Calculated properties

r²SCAN run on Sc3As2 (space group R-3m) finished: ΔH_f = -1.02 eV/atom
r²SCAN run on Y2Si2CN6 (space group Immm) finished: ΔH_f = -0.91 eV/atom
r²SCAN run on In5PAsSb3 (space group Imm2) finished: ΔH_f = -0.27 eV/atom
PBEsol+SOC run on Na2ThAs2 (space group P-3m1) finished: ΔH_f = -0.81 eV/atom
HSE06 run on W7Ir (space group Pm-3) (remark: doubtful: it includes the strain energy of another functional's geometry) finished: ΔH_f = 0.07 eV/atom
r²SCAN run on VWCuPt (space group Pmmm) finished: ΔH_f = -0.08 eV/atom
SevenNet-0 (machine-learned potential) run on Ga4AlPSb4 (space group R3m) finished: ΔH_f = -0.17 eV/atom
r²SCAN+D3(BJ) run on Lu2Te3 (space group P21/m) (remark: doubtful: it includes the strain energy of another functional's geometry) finished: ΔH_f = -1.53 eV/atom
MACE-MPA-0 (machine-learned potential) run on CaLaRhNi (space group Amm2) finished: ΔH_f = -0.44 eV/atom
PBEsol+D3 run on AuAlSeTe (space group I212121) finished: ΔH_f = -0.30 eV/atom
RPA@r²SCAN run on Rh2AgIn (space group P4/mmm) finished: ΔH_f = -0.07 eV/atom
GGA-PBEsol run on Fe2Co3Sn (space group P-3m1) finished: ΔH_f = 0.00 eV/atom